interstitial Al in amorphous GeS2, in the +1 charge state, mean over the most stable site of each cell; DFT (r2SCAN) (remark: this method missed its lab check; a learned potential made the glass; the guest binds to a flaw of the glass in some cells); distance from Al to its nearest atom 2.21 Å
H transfer to the surface (Si2H6* → SiH3SiH2* + H*) on the Si-terminated TaSi2(10-12) slab with a preadsorbed I layer of 6.5 atoms nm⁻², lateral cell area: 1.53 nm²; harmonic transition-state theory on optB88-vdW//rev-vdW-DF2 (remark: the same calculation in rev-vdW-DF2 missed its lab check on clean surfaces' barriers; the surface itself rearranges; the layer rearranges into a higher form than its reference, and a lower one may exist; the search may have missed a lower arrangement of the layer; any barrier to entering the layer is left out); log10 of the reaction probability per collision from the gas (300 °C, if the layer doesn't block it) -12.8
Mo3Si (trimolybdenum silicide) (space group Pm-3n), boron in an interstitial position (B_i), alternative low-energy configuration, B coordinated to 5 Mo and 2 Si, 1.51 Å from the closest Mo site of the defect-free lattice; DFT (r2SCAN); Bader charge of B -0.91 e; Bader volume of B 8.5 Å³
gaseous Ta(SiH3)(CO)4; PW6B95-D3(BJ)//ωB97X-D3(BJ); energy of the triplet relative to the singlet 54.6 kJ/mol
Si0.5Ge0.5(100) with OH bonded to each dimer's Si and H bonded to its Ge, alternating from side to side along the dimer row, band of the Hf-O stretch of O bonded to Hf and Si (mixed with the Si-O stretch of O bonded to Hf and Si; motion of the slab's own bonds; one mode per cell) at the reacting site after the step O-H* + HfCl4 → O-HfCl3* + HCl, A_cell = 1.2 nm²; DFT (PBEsol) (remark: one random arrangement of the alloy; the product may have lower forms); mean length of the stretching bonds 1.884 Å
H-covered Ge(100)-p(2×1) with all dimers doubly occupied (one H per dimer Ge), C atom (in CH3; bonded to 3 H, and to Ge of the surface) of the adsorbed product of the step Ge-H* + AlMe2(OiPr) → Ge-Me* + AlHMe(OiPr), adsorbed at an areal density of 0.78/nm²; HSE06 ΔSCF on r2SCAN+rVV10 geometries (remark: the product may have lower forms); core-level C 1s binding energy (from the vacuum level of the adsorbate-free surface, calibrated to one measured line) 288.66 eV
Q³ α-cristobalite SiO2(101) surface (4.9 SiOH nm⁻²), band of the bend of OH bonded to Si (mixed with the Si-O stretch of OH bonded to Si; the higher in wavenumber of 2 such; one mode per cell) at the reacting site after the step O-HfI3* + H2S → O-HfI2(SH)* + HI (earlier: HfI4 binds at O-H and loses I as HI), A_cell = 1.6 nm²; r2SCAN+rVV10 (remark: the product may have lower forms); share of the named motion in the band 57 %
an Al vacancy near the interface of Al2O3 on Al0.25Ga0.75N(0001), 0.8 Å into the Al0.25Ga0.75N from interface 1, the Ga face, (0001), of Al0.25Ga0.75N against Al2O3, at a site bonded to 3 N + 1 O; hybrid DFT (HSE06) (remark: one site in one model; includes a wider rearrangement of the stack; not converged with the cell's size; this method missed its lab check); transition level above valence band of amorphous Al2O3 (+1/-1) 2.07 eV; transition level below conduction band of amorphous Al2O3 (+1/-1) 3.37 eV
wurtzite GaN (space group P63mc), Mn on Ga's site next to S on N's site, net spin 4 μB at charge +1 and 5 μB at charge 0, in a metastable form at charge +1; hybrid DFT (HSE06) (remark: such values missed their lab check); relaxation energy (charge +1, from the geometry of charge 0) 0.66 eV; Huang Rhys factor (charge +1, from the geometry of charge 0) 13; effective phonon energy (charge +1, along the +1/0 configuration coordinate) 44 meV; relaxation energy (charge 0, from the geometry of charge +1) 0.74 eV; Huang Rhys factor (charge 0, from the geometry of charge +1) 15; effective phonon energy (charge 0, along the +1/0 configuration coordinate) 44 meV
Ir(CH2CHCH2)(CO)3 + CH4 → IrH(CH2CHCH2)(CH3)(CO)3 (gas phase, oxidative addition); ωB97M-V//ωB97X-D3(BJ) (remark: this method missed its lab check on transition metals' reaction enthalpies); reaction enthalpy at 298 K 64.0 kJ/mol; Gibbs energy of reaction at 100 °C and 1 bar 111.3 kJ/mol; Gibbs energy of reaction at 200 °C and 1 bar 124.1 kJ/mol; Gibbs energy of reaction at 300 °C and 1 bar 136.8 kJ/mol; Gibbs energy of reaction at 400 °C and 1 bar 149.3 kJ/mol
intermediate (IM) on the aqueous-phase pathway for W–O bond breaking by H3PO4 in the WO2(OH)-OWO2OH cluster model of WO3, 6 further explicit waters, etchant at 1 mol/L, a path on which the metal first binds the new group; at this point: with the bond whole and a new group other than water on the metal; ωB97M-V/SMD//B3LYP-D4; W-O Wiberg bond order (bond to the leaving group) 0.82; intrinsic atomic orbital charge on the central W 2.13 e; intrinsic atomic orbital charge on the leaving O -0.80 e
amorphous gallium-zinc oxide (5:1 Ga:Zn), O atom (bonded to 3 Ga; 2.70 Å from the defect) at an O vacancy (charge 0; the missing O was bonded to 3 Ga; nearest metals Ga at 1.4 Å, Ga at 1.6 Å, Ga at 2.6 Å, Ga at 3.3 Å and Ga at 3.3 Å); DFT (r2SCAN) (remark: such values missed their lab check; a learned potential made the glass; includes a lasting rearrangement of the glass); quadrupole coupling C_Q of ¹⁷O 3.84 MHz; field-gradient asymmetry η 0.63
rutile SnO2 (space group P42/mnm), Mo on Sn's site, net spin 0 μB at charge +2 and 1 μB at charge +1; hybrid DFT (HSE06) (remark: such values missed their lab check); relaxation energy (charge +2, from the geometry of charge +1) 0.86 eV; Huang Rhys factor (charge +2, from the geometry of charge +1) 19; effective phonon energy (charge +2, along the +2/+1 configuration coordinate) 37 meV; relaxation energy (charge +1, from the geometry of charge +2) 0.89 eV; Huang Rhys factor (charge +1, from the geometry of charge +2) 20; effective phonon energy (charge +1, along the +2/+1 configuration coordinate) 37 meV
CH3OH* decomposition to CH3O* and H* on the (111) face of rhodium carrying 1.3 acetylacetonate groups per square nanometer, 1.57 nm² cell, acac: acetylacetonate; r2SCAN+rVV10//rev-vdW-DF2 (remark: not checked against measurements; the slab's lower magnetic state isn't used); reaction energy (each species adsorbed separately) -0.12 eV
interstitial O in amorphous Ga-Zn oxide (Ga:Zn = 2:1), at a site where it rests at charge 0 as a peroxide ion, with O bonded to Ga at 1.90 Å, and O bonded to Zn at 2.05 Å, Zn at 2.08 Å, Ga at 2.19 Å; DD-PBE0 (remark: a learned potential made the glass; not checked against measurements, and a related check on crystals missed; a single hole may be bound too weakly; one site in one model; includes a lasting rearrangement of the glass); effective correlation energy U -0.57 eV
ScAl (space group Pm-3m), dissolved Nb, rich limits set by the pure elements or spontaneous vacancies, ignoring other compounds; DFT (r2SCAN) (remark: this method missed its lab check; this route is in doubt); equilibrium activation energy of diffusion by Sc vacancies, from its most stable site (Sc-rich) 4.56 eV; equilibrium activation energy of diffusion by Al vacancies, from its most stable site (Sc-rich) 3.53 eV; equilibrium activation energy of diffusion by Sc vacancies, from its most stable site (Al-rich) 1.77 eV; equilibrium activation energy of diffusion by Al vacancies, from its most stable site (Al-rich) 4.68 eV